DFT results

r2SCAN+rVV10 with HSE06 band edges gives SrMoO4(001) (I41/a) on a ZnAl2Se4(100) (I-4) substrate a valence offset (film less substrate) of -0.425 eV and a conduction offset (film less substrate) of 1.53 eV. r2SCAN+rVV10 with HSE06 band edges predicts that Ag3PS4(010) (Pmn21) on a BeSe(111)A (F-43m) substrate has a valence offset (film less substrate) of -0.153 eV and a conduction offset (film less substrate) of -1.19 eV. r2SCAN+rVV10 with HSE06 band edges predicts that Fm-3m NaBr(100) on Ia-3 Y2O3(110) has a valence offset (film less substrate) of -0.252 eV and a conduction offset (film less substrate) of -0.592 eV. r2SCAN+rVV10 with HSE06 band edges predicts that P-4m2 InGaSb2(100) [zincblende (110)] on P63/mmc BN(0001) has a valence offset (film less substrate) of 2.44 eV and a conduction offset (film less substrate) of -2.96 eV.